Formula; Theory; TS C···H distance (bond cleavage) [Å]; Modulus of the imaginary harmonic frequency of the transition structure on a rigid slab [cm-1]; q_ads(TS), net Bader charge [e]; Zero-point vibrational energy correction to the forward reaction barrier [eV]
the reaction CHCCHCCH* → CHCCHCC* + H* on Ru(0001); rev-vdW-DF2; 1.60; 945; -1.11; -0.14
CH3C(N)NC(CH2)CH2O* → CH3C(N)NC(CH2)CHO* + H* on Cu(111); rev-vdW-DF2; 1.56; 893; -1.30; -0.21